ScInGaAlO6 in R3 was studied in GW (G0W0 from PBE), where its calculated band gap equals 4.79 eV.
Within DFT-PBE, HfGeO4 in Pnc2 is found to have a calculated band gap of 3.04 eV.